First-principles data

At the PBEsol+D3 level, triclinic Ga8GeO16Sn (space group No. 2) (-2% biaxial strain in the (010) plane) (remark: doubtful) shows a hole mass (harmonic mean over directions) of 2.955 m_e.

According to rev-vdW-DF2, monoclinic C2HfTa (space group No. 10) (P4/mmm order) (remark: doubtful: it includes the strain energy of another functional's geometry) has an energy relative to the Pm order of 15.52 meV/atom.